Simulation summary

- InGaZnO4 (amorphous, quench rate = 3 K/ps), O atom (bonded to 2 In and 1 Ga; 2.53 Å from the defect) at interstitial H (charge -1; as a hydroxyl; nearest metals Ga at 2.3 Å, Ga at 2.5 Å, In at 2.7 Å, In at 2.9 Å and Ga at 2.9 Å): HSE06 on r2SCAN geometries (remark: such values missed their lab check; a learned potential made the glass; it may ionize in a larger cell; metals trap two of the electrons, and in HSE06 such forms are almost never as stable as charge +1; includes a lasting rearrangement of the glass) quadrupole coupling C_Q of ¹⁷O 5.21 MHz